Task: estimate the r2SCAN+SOC result for the (110) surface plane of tetragonal NbCuAl (I4mm) (16.2 Å slab).
Answer: electron work function 4.20 eV

Q: What does PBEsol give for the (010) surface of ZrTiN2 (C2/m) (6.2 Å film)?
A: The electron work function is 3.13 eV.

Task: estimate the HSE06 result for a slab cut parallel to the (11-20) plane of Ni2AgIn2 (about 9 Å thick, with gold in place of the outermost silver).
Answer: electron work function 4.34 eV

Q: What does optPBE-vdW give for the (010) surface plane of monoclinic HfNb2MoC4 (C2/m) (7.9 Å slab)?
A: The electron work function is 4.03 eV.